a-SnO₂-ZnO-Ga₂O₃-In₂O₃ (32.4 mol% ZnO, 11 mol% Ga₂O₃ and 4.6 mol% In₂O₃, balance SnO₂); r2SCAN+rVV10 (remark: a learned potential made the glass); site-averaged Ga Born charge 3.02 e; site-averaged In Born charge 3.32 e; site-averaged O Born charge -2.06 e; site-averaged Sn Born charge 4.01 e; site-averaged Zn Born charge 2.20 e